Simulation summary

According to PBE, 2H-BaMnO3 in P63/mmc, #194 (no spin) (remark: doubtful: it includes the strain energy of another functional's geometry) has an E − E_FM (FM-initialized reference) of 920.2 meV per Mn atom.
According to SCAN, cubic Mn3GaN in Pm-3m, #221 (no spin) (remark: doubtful: it includes the strain energy of another functional's geometry) has an E − E_FM (FM-initialized reference) of 431.3 meV per Mn atom.